{"compound": "Cu2InBSe4", "space_group": "#82", "system": "neutral Cu monovacancy", "method": "r2SCAN+rVV10 with the RPA's correction", "V_Cu formation energy (RPA-corrected) [eV]": 0.48}
{"compound": "chalcopyrite CuGaSe2", "system": "neutral Cu monovacancy", "method": "r2SCAN with the RPA's correction", "V_Cu formation energy (RPA-corrected) [eV]": 0.63}